aqueous-phase rupture of the Si-H bond of the Si model SiH2(SiH3)-H by F⁻ accompanied by NH4⁺, 3 more waters included explicitly, 1 mol dm⁻³ etchant with its components already associated, proceeds associatively by ωB97M-V/C-PCM//B3LYP-D4 (remark: this method missed its lab check) → free energy of activation ΔG_act (25 °C, max. rise from reactants or any prior minimum) 90.7 kJ/mol, log10 of the per-bond transition state theory rate in s⁻¹ at 25 °C with 1 M preformed etchant complex -3.1
GaS (gallium sulfide) [P63/mmc], in the beta-GaS crystal structure by r2SCAN+rVV10 → unit cell dimension a 3.581 angstrom, lattice parameter c 15.567 angstrom